First-principles data

the reaction Mo(CH2CHCH2)Cp(CO)2* → Mo(CH2CHCH2)(CO)2* + (Cp)* on Mo(110) precovered with 11.4 H per nm², 1.75 nm² cell by harmonic transition-state theory on RPBE//rev-vdW-DF2 (remark: an adsorbed state may be short-lived; a lower path may have been missed; only an estimate, as no saddle converged; may be too fast, as any rise to the separated fragments isn't counted; DFT didn't follow the whole path) -> decadic logarithm of the forward rate coefficient in s⁻¹ at 200 °C -23.6, decadic logarithm of the forward rate coefficient in s⁻¹ at 300 °C -17.0, decadic logarithm of the forward rate coefficient in s⁻¹ at 400 °C -12.4
*CH2CHCHCH2 + *O → *CH2CHCCH2 + *OH on Rh(111) by harmonic transition-state theory on rev-vdW-DF2 (remark: this method missed its lab check on barriers) -> log10 k_fwd (s⁻¹ per site, unit coverages) at 200 °C 0.0, log10 k_fwd (s⁻¹ per site, unit coverages) at 300 °C 2.3, log10 k_fwd (s⁻¹ per site, unit coverages) at 400 °C 3.9, log10(k_rev/s⁻¹) at 300 °C, per site at unit coverages 3.8
elementary step Ru(CH2CHCHCH2)* + * → Ru* + CH2CHCHCH2* on Ru(10-11) by harmonic transition-state theory on RPBE//rev-vdW-DF2 -> decadic logarithm of the forward rate coefficient in s⁻¹ at 200 °C 7.7, decadic logarithm of the forward rate coefficient in s⁻¹ at 300 °C 8.6, decadic logarithm of the forward rate coefficient in s⁻¹ at 400 °C 9.1, log10(k_rev/s⁻¹) at 300 °C, per site at unit coverages 9.1
cyclo[C(CH)CHCHCHCH]* → cyclo[C(C)CHCHCHCH]* + H* on Ir(211) by harmonic transition-state theory on rev-vdW-DF2 (remark: this method missed its lab check on barriers) -> decadic logarithm of the forward rate coefficient in s⁻¹ at 200 °C 10.3, decadic logarithm of the forward rate coefficient in s⁻¹ at 300 °C 10.9, decadic logarithm of the forward rate coefficient in s⁻¹ at 400 °C 11.2, log10(k_rev/s⁻¹) at 300 °C, per site at unit coverages 5.2